isolated system of one neutral antimony atom and one neutral mercury atom, lowest electronic state found, relative to the separated-atom limit / scalar-relativistic Hartree-Fock (remark: not checked against measurements) / interaction energy (0.9 Å apart): 550.2 eV / interaction energy (1 Å apart): 353.8 eV / interaction energy (1.1 Å apart): 229.1 eV / interaction energy (1.2 Å apart): 149.3 eV / interaction energy (1.3 Å apart): 97.62 eV / interaction energy (1.4 Å apart): 64.20 eV
an isolated pair of neutral Re and Pt atoms, lowest electronic state found, relative to the separate atoms / scalar-relativistic CCSD(T) (remark: not checked against measurements; lacks spin-orbit coupling, which matters here) / interaction energy (1.1 Å apart): 187.4 eV / interaction energy (1.2 Å apart): 115.2 eV / interaction energy (1.3 Å apart): 70.42 eV / interaction energy (1.4 Å apart): 42.47 eV / interaction energy (1.5 Å apart): 25.06 eV / interaction energy (1.6 Å apart): 14.22 eV
isolated system of one neutral tellurium atom and one neutral xenon atom, lowest electronic state found, relative to the separated-atom limit / scalar-relativistic PBE0 (remark: not checked against measurements) / interaction energy (3.75 Å apart): 0.010 eV
isolated system of one neutral bromine atom and one neutral zirconium atom, lowest electronic state found, relative to the separated-atom limit / scalar-relativistic LDA (remark: not checked against measurements) / interaction energy (0.3 Å apart): 8831.6 eV / interaction energy (0.35 Å apart): 5920.6 eV / interaction energy (0.4 Å apart): 4106.6 eV / interaction energy (0.45 Å apart): 2974.0 eV / interaction energy (0.5 Å apart): 2186.8 eV / interaction energy (0.6 Å apart): 1162.6 eV